Simulation summary

ωB97X-D3(BJ) predicts that gaseous PF5 (name: phosphorus pentafluoride) has a zero point energy (ZPE) of 0.462 eV, an ω_min (harmonic) of 173 cm-1 and a highest normal-mode frequency (harmonic) of 1024 cm-1.

ωB97X-D3(BJ) predicts that gaseous MnCl2⁺ (quintet, cation of: manganese dichloride) has a zero point energy (ZPE) of 0.062 eV.

ωB97X-D3(BJ) predicts that gaseous RhBr(CO)2⁻ (doublet, anion of: bromodicarbonylrhodium) has a zero point energy (ZPE) of 0.428 eV, an ω_min (harmonic) of 18 cm-1 and a highest normal-mode frequency (harmonic) of 2036 cm-1.

ωB97X-D3(BJ) predicts that gaseous Sb(NMe2)3⁻ (doublet, anion of: tris(dimethylamido)antimony) (remark: the ion is at best metastable) has a zero point energy (ZPE) of 6.616 eV.

ωB97X-D3(BJ) gives gaseous OEt⁻ (singlet, anion of: ethoxyl radical) a zero point energy (ZPE) of 1.765 eV, an ω_min (harmonic) of 280 cm-1 and a highest normal-mode frequency (harmonic) of 3084 cm-1.

ωB97X-D3(BJ) predicts that gaseous AlMe(NH2)2 (name: diamido(methyl)aluminium) has a zero point energy (ZPE) of 2.367 eV.

ωB97X-D3(BJ) predicts that gaseous GaMe(NEt2)⁺ (singlet, cation of: (diethylamido)(methyl)gallium) has a zero point energy (ZPE) of 4.786 eV.

ωB97X-D3(BJ) predicts that gaseous B(OMe)2⁻ (singlet, anion of: dimethoxoboron) has a zero point energy (ZPE) of 2.345 eV.

ωB97X-D3(BJ) predicts that gaseous MnOCl⁺ (sextet, rearranged, cation of: chlorooxomanganese) (remark: a ground state's spin is unsure) has a zero point energy (ZPE) of 0.098 eV.

ωB97X-D3(BJ) predicts that gaseous SiF3(NHtBu)⁻ (doublet, anion of: (tert-butylamino)trifluorosilane) (remark: the ion is at best metastable) has a zero point energy (ZPE) of 3.989 eV.

ωB97X-D3(BJ) predicts that gaseous MoMe2⁺ (quartet, cation of: dimethylmolybdenum) has a zero point energy (ZPE) of 1.868 eV.

ωB97X-D3(BJ) predicts that gaseous Si2H5(NiPr2)⁻ (doublet, anion of: (diisopropylamino)disilane) (remark: the ion is at best metastable) has a zero point energy (ZPE) of 6.381 eV.

ωB97X-D3(BJ) predicts that gaseous Sb(SH)3 (name: tris(sulfanyl)antimony) has a zero point energy (ZPE) of 0.776 eV, an ω_min (harmonic) of 92 cm-1 and a highest normal-mode frequency (harmonic) of 2754 cm-1.

ωB97X-D3(BJ) predicts that gaseous Cr(OH)⁺ (quintet, cation of: hydroxochromium) has a zero point energy (ZPE) of 0.328 eV.

ωB97X-D3(BJ) gives gaseous Fe(CO)4(NCMe) (name: (acetonitrile)tetracarbonyliron) a zero point energy (ZPE) of 2.229 eV.

ωB97X-D3(BJ) gives gaseous WOF4⁺ (doublet, cation of: tetrafluorooxotungsten) a zero point energy (ZPE) of 0.340 eV, an ω_min (harmonic) of 112 cm-1 and a highest normal-mode frequency (harmonic) of 834 cm-1.